Simulation summary

Compound  System  Method  Remark  Result
bare monoclinic HfO2(-111)  reaction HfCl3* → HfCl2* + Cl* (further dissociation; following HfCl4 → HfCl3* + Cl*; the grafted Hf is bonded to two O of the surface), 1.31 nm² cell  HSE06-D3(BJ)//r2SCAN+rVV10  not checked against measurements  activation energy from the start of the reaction path 0.57 eV; reverse activation energy 0.12 eV; E_a,overall (largest energy increase from any state to a later one) 0.57 eV
α-cristobalite SiO2(101) with single silanols (one OH per surface Si) at 4.9 per nm²  reaction O-AlMe2* + N2H4 → O-AlMe(NHNH2)* + CH4 (co-reactant's ligand exchange; following O-H* + AlMe3 → O-AlMe2* + CH4; the grafted Al is bonded to one O and one OH of the surface), surface supercell of 1.63 nm²  ωB97M-V//r2SCAN+rVV10 with a CCSD(T) cluster correction  r2SCAN+rVV10 missed its lab check on barriers  activation energy from the adsorbed state 1.10 eV; relative energy of the transition state (zero = separated reactants) -0.01 eV; reverse barrier from the adsorbed products 0.61 eV
2×1-reconstructed Si(001), otherwise H-terminated  reaction SiH3Cl(g) → SiH3* + Cl* (dissociative adsorption) at the two atoms of one dimer (bare Ge and bare Ge), surface supercell of 2.36 nm²  RPBE//r2SCAN+rVV10  r2SCAN+rVV10 missed its lab check on barriers  activation energy from the adsorbed state 0.48 eV; relative energy of the transition state (zero = separated reactants) 0.54 eV; reverse activation energy 1.52 eV; E_a,overall (largest energy increase from any state to a later one) 0.54 eV
amorphous Al2O3 with 7.2 F per nm²  ligand transfer F* + SiHCl(CH3)2 → H* + SiFCl(CH3)2, which hands H to a top Al atom (originally bonded to 2 O and 2 F), 1.11 nm² cell  r2SCAN+rVV10  this method missed its lab check on barriers; one patch of a glass that a learned potential made; the barrier may be largely the molecule's release from another site; the surface is metastable, as it has a lower form  activation energy from the adsorbed state 1.18 eV; apparent activation barrier relative to the separated reactants 0.31 eV; reverse barrier from the adsorbed products 0.59 eV; effective barrier including desorption, defined as the largest rise from any state to a later state 1.22 eV
stepped 4H-SiC(000-1) surface with bilayer steps, H-terminated except at the reaction site  reaction CH3* → CH2* + H* (decomposition of an adsorbed fragment; the group's H moves to a surface Si atom that is two bonds from its site) at two neighbouring atoms of a step's edge (Si-CH3 and bare Si), surface supercell of 2.62 nm²  HSE06-D3(BJ)//r2SCAN+rVV10  r2SCAN+rVV10 missed its lab check on barriers  E_a 1.43 eV; reverse activation energy 0.93 eV
bare Pt(111) surface  reaction C5H14NSi* + H2 → SiMe3(NMe2) + H* at a full inhibitor layer of (dimethylamino)trimethylsilane (bound by SiMe3(NMe2) → SiC5H14N* + ½ H2; 1.8 per nm²), supercell area of 1.67 nm²  r2SCAN+rVV10  this method missed its lab check on layers' densities and losses  activation barrier from the adsorbed state 0.24 eV; ΔE_TS (vs. separated reactants) 0.18 eV; largest local barrier along the path, from an on-path minimum 0.82 eV; adsorbed-product state energy with respect to the isolated reactants -0.58 eV; overall reaction energy, separated reactants to separated products 0.71 eV; reaction energy for desorption of the gaseous product 1.29 eV
a-TiO2 with an OH site density of 4.1 sites/nm²  reaction O-H* + Ru(tmm)(CO)3 → O-Ru(CO)3(tmm·H)* (Ru(tmm)(CO)3 = tricarbonyl(trimethylenemethane)ruthenium), supercell area of 1.46 nm²  HSE06-D3(BJ)//r2SCAN+rVV10  r2SCAN+rVV10 missed its lab check on barriers; one patch of a glass that a learned potential made  activation barrier from the adsorbed state 1.25 eV; ΔE_TS (vs. separated reactants) 0.22 eV
Si(111) surface with each topmost Si atom bonded to one H atom  etch step (*Si)GeHF2 + HF(g) + H2O(g) → *SiH + GeHF3(g) + H2O(g) (HF breaking the last Ge-Si back bond, with H2O as the proton's relay), in-plane cell area of 1.15 nm²  HSE06-D3(BJ)//r2SCAN+rVV10 with a CCSD(T) cluster correction  r2SCAN+rVV10 missed its lab check on barriers  activation energy from the adsorbed state 2.19 eV; transition state energy E_TS referenced to the free reactants 1.45 eV; reverse barrier from the adsorbed products 1.87 eV
Ge(110) surface with all other surface sites capped by H  reaction SiH3CH3(g) → SiH2CH3* + H* (dissociative adsorption) at two bonded surface atoms (bare Ge and bare Ge), surface supercell of 1.36 nm²  HSE06-D3(BJ)//r2SCAN+rVV10  r2SCAN+rVV10 missed its lab check on barriers  activation energy from the adsorbed state 0.79 eV; relative energy of the transition state (zero = separated reactants) 0.24 eV; reverse activation energy 2.06 eV; E_a,overall (largest energy increase from any state to a later one) 0.79 eV
fluorinated wurtzite ZnO(10-10), with 11.9 F per nm²  ligand transfer F* + SiCl4 → Cl* + SiFCl3, which hands Cl to a top Zn atom (originally bonded to 4 F and 1 O), 1.34 nm² cell  RPBE//r2SCAN+rVV10  r2SCAN+rVV10 missed its lab check on barriers; the surface is metastable, as it has a lower form  activation energy from the adsorbed state 0.84 eV; apparent activation barrier relative to the separated reactants 1.24 eV; reverse barrier from the adsorbed products 1.73 eV; effective barrier including desorption, defined as the largest rise from any state to a later state 1.24 eV
(0001)-oriented β-Si3N4 with a mixed surface termination of F (6.0 per nm²) and NH (6.0 per nm²)  ligand transfer F* + Si(CH3)4 → CH3* + SiF(CH3)3, which hands CH3 to a top Si atom (originally bonded to 3 N and 1 F), cell area 1.50 nm²  r2SCAN+rVV10  this method missed its lab check on barriers; a lower path may exist  activation energy from the adsorbed state 3.46 eV; apparent activation barrier relative to the separated reactants 3.09 eV; reverse barrier from the adsorbed products 3.59 eV; effective barrier including desorption, defined as the largest rise from any state to a later state 3.46 eV
Cu2O(100) with 5.6 bridging OH per nm² (a model of copper's native oxide)  reaction Hf(MeCp)2Me(OMe) → Hf(MeCp)2(OMe)* + Me* (Hf(MeCp)2Me(OMe) = methoxo(methyl)bis(methylcyclopentadienyl)hafnium), 1.43 nm² cell  rev-vdW-DF2//r2SCAN+rVV10  r2SCAN+rVV10 missed its lab check on barriers  activation barrier from the adsorbed state 1.23 eV; ΔE_TS (vs. separated reactants) 0.30 eV
bare TiN(100)  reaction [C8H10N]* + Ru(EtCp)2 → EtCp* + [C8H10N]Ru(EtCp)* (Ru(EtCp)2 = bis(ethylcyclopentadienyl)ruthenium) at a full inhibitor layer of N,N-dimethylaniline (bound by PhNMe2 → C8H10N* + ½ H2; 2.2 per nm²), 1.78 nm² cell  r2SCAN+rVV10  not checked against measurements; from a constrained structure, not a true saddle; its electronic state is in doubt  activation barrier from the adsorbed state 7.11 eV
GaN(0001), with OH on three in four of the top Ga atoms and H2O on the rest  etch step *Ga + *OH + HF(g) + H2O(g) → *Ga-F + H2O(g) + H2O(g) (HF turning OH into H2O, with H2O as the proton's relay), 1.05 nm² cell  HSE06-D3(BJ)//r2SCAN+rVV10  not checked against measurements; a barrierless path may exist; a lower path may exist; other bonds change too; the polar slab has an unscreened field; the surface is metastable, as it has a lower form  activation energy from the adsorbed state 0.54 eV; effective barrier including desorption, defined as the largest rise from any state to a later state 1.13 eV
hydrogen-passivated silicon (001) 2×1 surface with one Ga neighbour in the top layer, at the nearest equivalent site not bonded to the reaction site  reaction H* + H* → H2(g) (recombinative desorption) at neighbouring atoms of two dimers in one row (Si-H and Si-H), no H on Ga, 2.36 nm² surface cell  rev-vdW-DF2//r2SCAN+rVV10  r2SCAN+rVV10 missed its lab check on barriers  E_a 2.06 eV; reverse barrier from the adsorbed products -0.08 eV; energetic span of the reaction path, desorption included (largest rise from any state to a later one) 2.22 eV
amorphous InGaZnO4 surface bearing 6.9 OH groups per nm²  reaction O-H* + Si(OEt)4 → O-Si(OEt)3* + EtOH (first ligand exchange), surface supercell of 1.16 nm²  r2SCAN+rVV10  this method missed its lab check on barriers; a more strongly bound state lies off this path; one patch of a glass that a learned potential made  activation energy from the adsorbed state 0.67 eV
bare Cu(111) surface  reaction [C4H9O3P]H* + RuO4 → [C4H9O3P]ORuO2(OH)* at a full inhibitor layer of butylphosphonic acid (bound by BuPO3H2 → PC4H10O3* + ½ H2; 5.4 per nm²), supercell area of 1.48 nm²  optB88-vdW//r2SCAN+rVV10  not checked against measurements; the adsorbed precursor is ionized, so this holds only at about one per cell  activation barrier from the adsorbed state 1.13 eV
clean mixed-dimer InP(001)-(2×4) surface  reaction Ga(C2H5)3(g) → Ga(C2H5)2* + C2H5* (dissociative adsorption; Ga(C2H5)2 goes to the P atom and C2H5 to the In atom) at the two atoms of one dimer (bare In and bare P), surface supercell of 2.77 nm²  HSE06-D3(BJ)//r2SCAN+rVV10  r2SCAN+rVV10 missed its lab check on barriers; a lower path may exist  activation energy from the adsorbed state 0.50 eV; relative energy of the transition state (zero = separated reactants) -0.78 eV; reverse activation energy 0.81 eV
bare Mo(110)  reaction Mo(PhEt)2 → C16H19Mo* + H* (by C-H scission; Mo(PhEt)2 = bis(ethylbenzene)molybdenum) at a full inhibitor layer of (dimethylamino)trimethylsilane (bound by SiMe3(NMe2) → SiC5H14N* + ½ H2; 2.0 per nm²), less one molecule per cell,, 1.54 nm² cell  optB88-vdW//r2SCAN+rVV10  not checked against measurements  activation barrier from the adsorbed state 0.17 eV